Pd2CuAgAu4 (P4/mmm)
functional: r²SCAN
remark: metallic, and in good metals electrons carry most of the heat
bulk over shear modulus: 4.76
longitudinal sound speed: 3.60 km/s
transverse sound speed: 1.46 km/s
mean sound speed: 1.65 km/s
Debye temperature: 195 K
minimum lattice thermal conductivity: 0.57 W/(m K)